* Mg2ScAs2 (P-3m1), -3% (10-10) biaxial strain: r2SCAN+D3(BJ)-ATM average volume per atom 20 Å³ per atom
* C16H10HgN4O2 (P-1), under 4 GPa pressure: HSE06+D3(BJ) computed minimum direct energy gap 2.235 eV
* Hf4NbS8Te2 (P3m1), under uniaxial strain of -1% in the [11-20] direction: rVV10 average volume per atom 24 Å³ per atom
* Pb3SiC (Ima2): GGA-PBEsol density of electronic states g(E) within roughly 0.2 eV on either side of the Fermi level 0.306 states/eV per atom
* Hg2SnGeP4 (I-4): r²SCAN calculated density 6.223 g cm⁻³, average nearest-neighbor distance ⟨dNN⟩ 2.421 Å, cell length a 5.819 Å, lattice parameter c 11.29 Å, ⟨d⟩ from the Hg site to its 4 NNs 2.563 Å
* La2NSeF (C2/m): r²SCAN computed band gap 2.4 eV
* NbRuCoIr (F-43m): r²SCAN calculated density 12.73 g cm⁻³, average nearest-neighbor distance ⟨dNN⟩ 2.662 Å, cell length a 6.147 Å, ⟨d⟩ from the Ir site to its 8 NNs 2.662 Å
* calcium dioxide (C2/c): HSE (remark: doubtful) me* 0.89 m0
* Au5Sn (P2/m): HSE (remark: doubtful) E_form 0.0 eV atom⁻¹ [experimental value: Au5Sn (ζ′, hcp, R32): formation enthalpy -34.8 kJ/mol]
* ordered TiGe0.4Si0.6 (P2/m), under 4.5 GPa pressure: revTPSS computed band gap 0.0 eV
* CsBiSSe (R3m), -1.6% (0001) biaxial strain: HSE cell length a 4.190 Å, lattice parameter c 24.94 Å, calculated density 5.950 g cm⁻³, average nearest-neighbor distance ⟨dNN⟩ 3.029 Å, distance from cesium to the closest atom in its first coordination shell 3.455 Å, maximum distance from Cs to its first-shell neighbors 3.590 Å
* MoAg2Co (Cmcm), using the MoIr2Co cell parameters: DFT-LDA density of electronic states g(E) within roughly 0.2 eV on either side of the Fermi level 1.095 states/eV per atom